{"compound": "amorphous phase of InGaZnO4 (270 K/ps quench)", "system": "O atom (bonded to 1 In, 1 Ga and 1 Zn at 1.82 to 2.11 Å), quenched structure 8, no defects", "method": "HSE06 on r2SCAN geometries", "remark": "such values missed their lab check; a learned potential made the glass; the sign means little, as η is near 1", "quadrupole coupling C_Q of ¹⁷O [MHz]": 2.55}